First-principles data

[RPBE] single Mn atom adsorbed at a close-packed step of Cu(100) (remark: the same calculation in r2SCAN+rVV10 missed its lab check on barriers): hopping activation energy on the upper side of the step, on the terrace = 0.423 eV, diffusion barrier for hopping along the lower step edge = 0.277 eV, step-edge crossing barrier for a downward hop, referenced to the adatom at the upper edge = 0.660 eV, Ehrlich–Schwoebel barrier for hopping (step-descent saddle energy minus terrace saddle energy) = 0.326 eV, downhill exchange barrier at the step, from the upper edge = 0.440 eV, ES barrier for descent by exchange, E_saddle(step) − E_saddle(terrace) = 0.105 eV